Simulation summary

rVV10 predicts that HfSnSe$_4$ (space group P2/m) has an atomic volume of 26.7 A^3/atom. DFT-PBEsol gives InAl$_2$PAs$_2$ (space group Imm2) (external pressure of 1 GPa) an atomic volume of 23.3 A^3/atom. DFT-PBEsol predicts that In2Al3As5 (space group I-4m2) (at 1 GPa) has an atomic volume of 24.4 A^3/atom. SevenNet-0 (machine-learned potential) predicts that RbKAuBi (space group Ama2) has an atomic volume of 39.7 A^3/atom.